DFT results

According to r2SCAN+SOC, a cubic HfRhCuZn(110) slab [F-43m] (t_film = 10.9 Å) has a computed band gap of 0.00 eV.
At the PBEsol level, rhombohedral ZnSe [R3m] shows a formation energy of -0.66 eV per atom. As measured, ZnSe (F-43m) has a formation enthalpy of -163 kJ/mol (298 K).
According to r2SCAN, the (10-11) surface of BaGa2Ge2 [P-3m1] (6.7 Å film) has a surface energy of 0.41 J/m².
According to HSE06, the Nb_Zn defect in ZnGeO3 ilmenite (1 out of 8) (remark: doubtful: it includes the strain energy of another functional's geometry) has a substitution energy of 1.14 eV.
At the MS0 level, the Cd_In defect (4-fold site) in orthorhombic MgLa2Zn4In3 [C222] (1 out of 9) (remark: doubtful: it includes the strain energy of another functional's geometry) shows a substitution energy of 0.46 eV.
According to PBEsol, orthorhombic ordered Rb0.5K0.5MnCl3 [Cmmm] (remark: doubtful) has a hole mass (harmonic mean over directions) of 0.587 m_e.
At the r2SCAN level, the Zn_Co defect (9-fold site) in trigonal HfCoAl [P31m] (1 out of 9) shows a lattice constant a of 6.855 Å, a lattice constant c of 3.399 Å, a mean distance from the doped site to its 9 nearest neighbours of 2.729 Å and a change in volume per atom of 1.422 %.
According to r2SCAN+D3(BJ), a sheet of ZrSn2S2Se4 [C2/m] (1 layer) has an ionization potential of 6.22 eV.